Simulation summary

When tetragonal perovskite SRO (I4/mcm, tetragonal) (ε_biax = -1% in the (110) plane) is calculated with r2SCAN, the wavenumber of the lowest-lying optical phonon at the Brillouin zone centre (negative if imaginary) is -107.0 1/cm.

When BiAsTe3 (Cm) is calculated with PET-OMat-S+D3(BJ) (machine-learned potential), the wavenumber of the lowest-lying optical phonon at the Brillouin zone centre (negative if imaginary) is 33.87 1/cm.

When ordered Cd0.25Hg0.375Zn0.375S (P3m1, trigonal) is calculated with PET-MAD-S 1.6 (machine-learned potential), the wavenumber of the lowest-lying optical phonon at the Brillouin zone centre (negative if imaginary) is 17.10 1/cm, the κl,avg (300 K) is 1.184 W/mK, the κ_lat ⊥ c at 300 K is 1.461 W/mK, the c-axis phonon thermal conductivity κph at T = 300 K is 0.629 W/mK and the Tr(κL)/3 at 300 K with zero isotopic mass variance is 1.202 W/mK.

We ran rigid-ion Morse (force field) on Ca3ZnO4 (Pm, monoclinic) and found that its wavenumber of the lowest-lying optical phonon at the Brillouin zone centre (negative if imaginary) is 32.93 1/cm.